{"formula": "gas-phase dissociation NMe2Pr → nPr + NMe2", "case": "parent molecule: N,N-dimethylpropylamine", "xc": "PBE0-D3(BJ)//ωB97X-D3(BJ)", "remark": "not checked against measurements", "energy required to break the bond at T = 0 K [eV]": 3.12}
{"formula": "Cl atom loss from gaseous BCl₃(NH₃) to form BCl₂(NH₃)", "xc": "CCSD(T)//ωB97X-D3(BJ)", "remark": "not checked against measurements", "energy required to break the bond at T = 0 K [eV]": 4.97}